DFT results

1. B3P2N (space group Cmcm): r²SCAN+rVV10 (remark: doubtful: the cell and its end members may not have kept one structure) mixing energy relative to BN and BP in the P63/mmc structure 151.7 meV atom⁻¹